r²SCAN run on InGaZnO4 in a low-density amorphous state at 4.75 g/cm³, Zn atom (neighbours O at 1.90, 1.99, 2.01 and 2.02 Å; nearest metal In at 2.97 Å; 4.32 Å from the defect) at an O vacancy (charge +1; the missing O was bonded to 1 In and 2 Zn; nearest metals In at 1.9 Å, Zn at 2.4 Å, Zn at 2.7 Å, Ga at 3.2 Å and Ga at 3.4 Å) (remark: a learned potential made the glass; this form is never the stable one in HSE06) finished: net s spin on the atom (in its PAW sphere) = 0.005 electrons, net p spin on the atom (in its PAW sphere) = 0.002 electrons, net d spin on the atom (in its PAW sphere) = 0.001 electrons